* InAt3 (C2/m, #12), freestanding sheet, layer count 2: r²SCAN+D3(BJ) (remark: doubtful) directionally averaged hole effective mass (harmonic mean) 0.525 m_e
* Mo3VSeTe7 (P3m1), neutral Mo vacancy (site 2 of 3), 36-atom cell: LDA (remark: doubtful: the moment doesn't fit the electron count, so bands are partly filled on this k-mesh) net spin magnetisation per cell 2.291 μ_B, largest local spin magnetic moment μ_spin 1.129 μ_B